Calculated properties

Q: What does PBEsol on r²SCAN geometries give for vacancy-mediated yttrium diffusion in IrSi (iridium monosilicide) in Pnma, No. 62 (at an Ir lattice site with a paired Ir vacancy, cell axes ordered b < a < c, rich limits bounded by the pure elements or by spontaneously forming vacancies, no competing compounds included) (remark: the same calculation in r2SCAN missed its lab check; the whole cell distorts, so it may depend on the cell's size; an upper bound; diffusion in real samples may be far faster)?
A: The Ir-rich activation energy for diffusion via equilibrium vacancies is 3.58 eV and the Si-rich activation energy for diffusion via equilibrium vacancies is 2.12 eV.

Task: estimate the optB86b-vdW on r²SCAN geometries result for a zirconium atom occupying a molybdenum lattice site in MoC (molybdenum monocarbide) in P-6m2, No. 187 (Δμ_i ≤ 0 and vacancy E_f ≥ 0 as the only bounds on the rich limits, no limits from other compounds) (remark: not checked against measurements).
Answer: solution energy of Zr under Mo-rich conditions, relative to bulk Zr 0.75 eV and solution energy of Zr under C-rich conditions, relative to bulk Zr 0.30 eV

Task: estimate the DFT (r2SCAN) result for C on O's site in monoclinic ZrO2 in P21/c (on the O site with 3 Zr neighbours at a mean 2.09 Å, net spin 0 μB at charge +6 and 1 μB at charge +5) (remark: it has rearranged away from the named sites; one charge is never the lowest (negative U); an unsure charge correction; such energies were too low in their lab check).
Answer: vertical photoionisation energy for electron release from charge state +5 3.96 eV

Task: estimate the r²SCAN ΔSCF on r²SCAN+rVV10 geometries result for a surface Zn atom (bonded to 3 O, and to N of the adsorbate; 1.0 Å below the adsorbate-free surface's top heavy atom) beside intact adsorbed HfCp(NMe2)3 on hydroxylated wurtzite ZnO(0001), with 5.6 bridging OH per nm² (coverage 0.92 per nm²) (remark: its lab check passed, but had no case like this; the slab has an unscreened polarization field; partly dissociated, with a bond stretched by over 18%; the slab's own field lowers the top's lines by roughly 0.2 eV against the substrate's; a bond of the surface opens; less sure, as electrons probably drifted into a level that the hole pulls down).
Answer: ΔBE(Zn 2p3/2) vs. the substrate peak 0.06 eV

Task: estimate the DFT (r2SCAN) result for an ordered alloy with S substituting for 1 of 16 Mo atoms in Mo (molybdenum) in Im-3m, No. 229 (electrically neutral P4mm cell of Mo15S, tensile test along [100], fully relaxed apart from the imposed strain) (remark: not checked against measurements; the cell distorts with no load, and only one orientation of that was followed; earlier instabilities weren't tested).
Answer: ideal tensile strength σ_ideal at the first Cauchy stress maximum 21.1 GPa, ε_eng at peak tensile stress 15 % and solute-induced relative change in the host's ideal strength in tension -33.3 %

Task: estimate the harmonic transition-state theory on rev-vdW-DF2 result for MoF5* → MoF4* + F* on Si-terminated Mo3Si(110) with 17.7 Si/nm² preadsorbed (slab area 1.35 × 10⁻¹⁴ cm² per cell) (remark: this method missed its lab check on clean surfaces' barriers; the surface itself rearranges; the barrier may be too high, as the path starts above the reactants' lowest state; the search may have missed a lower arrangement of the layer; the barrier may be too low, as DFT didn't follow the whole path).
Answer: base-10 logarithm of the forward reaction rate constant in s⁻¹ at 200 °C 8.7, base-10 logarithm of the forward reaction rate constant in s⁻¹ at 300 °C 9.5, base-10 logarithm of the forward reaction rate constant in s⁻¹ at 400 °C 10.0 and log10(k_rev/s⁻¹) at 300 °C, per site at unit coverages 3.6

Q: What does DFT (r2SCAN) give for vacancy-compensated Lu-doped Pca2₁ HfO2, Lu on 6.25% of cation sites and vacancies on 1.56% of O sites (biaxially strained (0%) (001) film, single Hf30Lu2O63 SQS, coherent polarization reversal through the tetragonal structure) (remark: the same calculation in r2SCAN+rVV10 missed its lab check; real films switch at far lower fields)?
A: The forward intrinsic coercive field (maximum-slope estimate from the switching path) is 15.0 MV/cm and the E_c,int from the path's maximum slope, backward direction is 13.8 MV/cm.

Q: What does DFT (r2SCAN) give for Sb dissolved in TiC (titanium monocarbide) in Fm-3m, No. 225 (Δμ_i ≤ 0 and vacancy E_f ≥ 0 as the only bounds on the rich limits, no limits from other compounds) (remark: this method missed its lab check; this route is in doubt)?
A: The activation energy for Ti-vacancy-mediated diffusion at equilibrium under Ti-rich conditions, referenced to the most stable site is 8.78 eV and the equilibrium activation energy for diffusion by the Ti vacancy mechanism, relative to its most stable site (C-rich limit) is 7.98 eV.

Task: estimate the DD-r²SCAN result for a fluorine vacancy paired with a lanthanum atom occupying a calcium lattice site in alpha-calcium difluoride (lowest-energy configuration for each charge state) (remark: the supercell may bias an open shell's anisotropy; not checked against measurements).
Answer: lowest principal value of the defect elastic dipole, q = +1, Fermi energy at the valence-band maximum (expansion positive) 5.6 eV, middle of the three eigenvalues of the elastic dipole P, charge state q = +1, Fermi level pinned at the VBM, P > 0 for expansion 6.5 eV and highest principal component of the elastic dipole tensor, P_max (charge state +1, Fermi level at the valence band maximum, positive for expansion of the host) 6.5 eV

Q: What does HSE06 ΔSCF on r²SCAN+rVV10 geometries give for a surface N atom (bonded to 3 Al, and to Hf of the adsorbate; level with the adsorbate-free surface's top heavy atom) beside intact adsorbed Hf(NEtMe)4 on bare AlN(10-10) surface (surface coverage 0.59 nm⁻²) (remark: its lab check passed, but had no case like this; partly dissociated, with a bond stretched by over 18%; at best metastable, as a reacted form is lower)?
A: The BE(N 1s) relative to E_vac of the surface prior to adsorption (single-line experimental calibration) is 400.89 eV and the ΔBE(N 1s) vs. the substrate peak is -0.23 eV.

Q: What does r²SCAN molecular dynamics give for the recoil ejection of Ti(OH) from the surface of hydroxylated anatase TiO2(001), with 4.7 terminal OH per nm² (Ti(OH) given 16.73 eV along the outward surface normal as one unit, bound by 4 Ti-O bonds, Ti 2.25 Å beneath the top atom, 1.28 nm² cell, T = 0 K, one MD run, leaving fragment counted as the kicked atoms and any ligands that stayed on them, without those that detached)?
A: The force pulling the departing fragment back at t = 7.63 fs is 4.82 eV/Å, the force pulling the departing fragment back at t = 15.18 fs is 6.25 eV/Å, the force pulling the departing fragment back at t = 24.36 fs is 7.05 eV/Å, the force pulling the departing fragment back at t = 34.78 fs is 6.39 eV/Å, the force pulling the departing fragment back at t = 48.9 fs is 3.35 eV/Å and the force pulling the departing fragment back at t = 67.44 fs is 1.71 eV/Å.

Q: What does r²SCAN+rVV10 give for a Cl atom (in ClTi; bonded to Ti, and to W of the surface) of the adsorbed product of the step TiCl2* → TiCl* + Cl* (earlier: TiCl4 dissociates at its bond to Cl, then the fragment gives Cl to the face) on bare W(110) (coverage 0.88 per nm²) (remark: the product may have lower forms)?
A: The Cl–Ti bond length is 2.32 Å, the bond length between adsorbate Cl and surface W is 2.59 Å and the height along the surface normal, measured from the adsorbate-free slab's topmost heavy atom is 2.7 Å.